- methyl-functionalized amorphous SiO₂ (model of SiOCH) with 2.8 Si-CH₃/nm² and 1.4 OH/nm², H2 adsorbed on a full inhibitor layer of (diethylamino)trimethylsilane (bound by SiMe3(NEt2) + H* → SiC3H9* + C4H11N; 0.7 per nm²), 1.45 nm² cell, gas at 10 Pa: transition-state theory on HSE06-D3(BJ)//r²SCAN+rVV10 (remark: r2SCAN+rVV10 missed its lab check on layers' densities and losses; one patch of a glass that a learned potential made; the slab may have a lower form) log10 of the equilibrium fractional coverage by the intact molecule, ignoring reactions (250 °C) -7.5
- clean W(110) surface, bis(ethylcyclopentadienyl)ruthenium adsorbed on a full inhibitor layer of trimethoxy(propyl)silane (bound by Si(nPr)(OMe)3 → SiC5H13O2* + CH2O* + ½ H2; 2.0 per nm²), less one molecule per cell,, 1.48 nm² cell, gas at 10 Pa: transition-state theory on rev-vdW-DF2//r²SCAN+rVV10 (remark: not checked against measurements; the reference layer relaxed to a lower form; with estimated vibrations) log10 of the equilibrium fractional coverage by the intact molecule, ignoring reactions (250 °C) 0.0